ScCoAs2 (No. 129) | r2SCAN | D(E_F): 0.56 per eV per atom
Y2AuZn (No. 123) | r2SCAN | L* (CIELAB colour): 72 | a* value: 3 | yellowness (b*): 2 | chroma in the CIE L*a*b* colour space: 4
Ba2USbSe6 (No. 14) | r2SCAN+rVV10 | U spin moment magnitude (with SOC): 1.27 μB
C4H20N18O2 (No. 2) | r2SCAN+rVV10 shifted to the HSE06 gap | photon energy at which the direct absorption coefficient reaches 1 μm⁻¹: 5.66 eV | theoretical onset energy in excess of the band gap E_g: 0.14 eV | photon energy at which the direct absorption coefficient reaches 10 μm⁻¹: 5.78 eV | optical absorption coefficient for vertical transitions at a wavelength of 589 nm: 0.00 per μm | η_max of an ideal 0.5 μm thick solar cell (direct transitions only): 0.0 %
C12H8CoN4 (No. 15) | r2SCAN+rVV10 | theoretical smallest direct gap: 2.09 eV
Gd6CoTe2 (No. 189) | r2SCAN+rVV10 | ρλ product along the least favorable axis: 47.9 ×10⁻¹⁶ Ω m² | current spin polarisation P: 31 %
Sr2In3Ge2 (C2/m) | r2SCAN | D(E_F): 0.43 per eV per atom
La3Mg2Ag (No. 123) | r2SCAN | bulk modulus B: 40 GPa
Cs2K3AuP2 (P63/mmc) | r2SCAN+rVV10 | E_f: -0.49 eV/atom
Mg4AuSn3 (No. 123) | r2SCAN | reflectance dip wavelength: 510 nm | reflectance at the dip minimum: 73 %
KHSiO3 (No. 64) | HSE06 | theoretical smallest direct gap: 6.72 eV | theoretical SOC-corrected band gap: 6.63 eV
Sc5Al4 (No. 193) | r2SCAN | 3d orbital population per Sc atom (occupied states): 1.9 | occupied Sc 3d band centre relative to E_F: -1.39 eV | 3p orbital population per Al atom (occupied states): 2.5 | occupied Al 3p band centre relative to E_F: -2.10 eV